First-principles data

Sc9In3O2 (P-3m1) was studied in r2SCAN meta-GGA, where its elongation of the Wulff shape equals 1, its ECS flatness equals 1, its area fraction of the dominant facet family in the Wulff shape equals 42 %, its weighted surface energy of the Wulff shape equals 1.227 J m⁻², its formation energy of a 5 nm nanoparticle equals -1.063 eV per atom and its degree of sphericity of the equilibrium crystal habit equals 0.93.